zincite (zinc oxide), iridium at the zinc position (Ir_Zn), charge +1, spin 1, about Cs symmetry, nucleus: Ir with 5 O at 2.01 to 2.14 Å, part of the defect and with the most spin; hybrid DFT (HSE06) (remark: transition-metal guests' couplings missed their lab check; much of the isotropic part may be the PAW potential's error; the PAW potential made test molecules' isotropic parts too large; the orbital term is left out, and may be large; the isotropic part lacks core polarization; in a test radical the isotropic part was over 25% off the all-electron value); principal ¹⁹³Ir hyperfine value (smallest in size): -20.3 MHz; principal ¹⁹³Ir hyperfine value (middle in size): -27.3 MHz; principal ¹⁹³Ir hyperfine value (largest in size): -89.4 MHz